With r2SCAN, against HSE06's band edges, we obtain for Ir on Mo's site in Ba7Sr5Mo4N16 in P21 a donor level below the CBM of 1.28 eV, an acceptor level above the VBM of 2.31 eV and a deepest defect level measured from the nearest band edge of 1.28 eV. Calculations on monoclinic Sc2NiGe in P21/m with r2SCAN yield a crystallographic density D_x of 5.15 g/cm3, an energy relative to competing phases of 32 meV/atom, an atomization energy per atom of 4.89 eV/atom and a total DOS at the Fermi energy of 0.17 per eV per atom.